orthorhombic MoCr$_5$ (#65) by r2SCAN → ratio of the second-greatest to the greatest of the three principal plasma energies 0.95, share of sunlight that a flat surface absorbs 45 %, transmittance of daylight through a film 200 nm thick 0.00 %, plasmonic quality −ε1/ε2 at 555 nm 0.00, reflectance at 555 nm 57 %, contrast of the reflectance between polarisations at 555 nm 3 points